Calculated properties

Crystal, Space group, System, Method, Remark, Highest zone-center phonon [cm⁻¹]
Sr2Ni2OSe2F2, No. 139, at 12 GPa, PET-OMat-S (machine-learned potential), without LO-TO splitting, 508